Computed values

Hf2ZrWSi4 (Pmm2) was studied in RPBE, where its density of states within about 0.2 eV of the Fermi level equals 0.493 states/eV per atom. CoFe3B4 (Pm) (-3.6% biaxial strain in the (010) plane) was studied in DFT-PBE, where its density of states within about 0.2 eV of the Fermi level equals 0.747 states/eV per atom, its spin polarisation near the Fermi level equals -75.52 %, its largest spin moment on one atom equals 1.084 μB, its energy relative to the unstrained cell equals 25.01 meV/atom and its mean in-plane stress, positive in tension equals -12.47 GPa. Within optB88-vdW, PtNi2Al3 (Fmm2, no. 42) (under uniaxial strain of +2.4% in the [100] direction) is found to have a density of states within about 0.2 eV of the Fermi level of 0.390 states/eV per atom. Within DFT-PBEsol, HfZr2V2N5 (R-3m, no. 166) ((11-20) in-plane biaxial strain of +1.5%) is found to have a density of states within about 0.2 eV of the Fermi level of 0.511 states/eV per atom, an energy relative to the unstrained cell of 7.197 meV/atom and a mean in-plane stress, positive in tension of 7.549 GPa. Within DFT-PBEsol, IrAgCd4Al2 (R3m, no. 160) is found to have a density of states within about 0.2 eV of the Fermi level of 0.377 states/eV per atom. Cs2AuF4 (I4/mmm) was studied in MS2, where its density of states within about 0.2 eV of the Fermi level equals 0.389 states/eV per atom. Within DFT (LDA), Sr3Ti3In2C2 (P-4m2) (on the lattice of Sr3Hf3In2C2) is found to have a density of states within about 0.2 eV of the Fermi level of 0.650 states/eV per atom. Within r2SCAN+SOC, Li2RhIn (F-43m, no. 216) (under 5 GPa pressure) is found to have a density of states within about 0.2 eV of the Fermi level of 0.329 states/eV per atom and a mean Fermi velocity of 8.099 10⁵ m/s. Within DFT-PBEsol, NiSc (Pm-3m, no. 221) ((001) in-plane biaxial strain of +1.5%) (remark: doubtful: the k-mesh, or the interpolation on it, may be too coarse) is found to have a density of states within about 0.2 eV of the Fermi level of 0.658 states/eV per atom. Pb2CGe (R3m, no. 160) was studied in DFT-PBE, where its density of states within about 0.2 eV of the Fermi level equals 0.256 states/eV per atom and its mean Fermi velocity equals 5.633 10⁵ m/s. Within revPBE, SrBaRu2O6 (P4/mmm, no. 123) is found to have a density of states within about 0.2 eV of the Fermi level of 0.455 states/eV per atom, a spin polarisation near the Fermi level of -1.11 % and a largest spin moment on one atom of 0.957 μB. Within r2SCAN+SOC, a free-standing 2D crystal of NbWS2Se2 (strained +1.5% along both in-plane axes) is found to have a density of states within about 0.2 eV of the Fermi level of 0.456 states/eV per atom. Within DFT-r2SCAN, TiMo7 (P2/m, no. 10) is found to have a density of states within about 0.2 eV of the Fermi level of 0.513 states/eV per atom. TaNb3CN3 (R3m) was studied in DFT-PBE, where its density of states within about 0.2 eV of the Fermi level equals 0.420 states/eV per atom. TiMoRu3Ir3 (P4mm, no. 99) was studied in DFT-PBEsol, where its density of states within about 0.2 eV of the Fermi level equals 0.807 states/eV per atom. TaVS2Se2 (P3m1) (at 1.5 GPa) was studied in DFT-r2SCAN, where its density of states within about 0.2 eV of the Fermi level equals 0.431 states/eV per atom, its spin polarisation near the Fermi level equals 10.85 % and its largest spin moment on one atom equals 1.026 μB.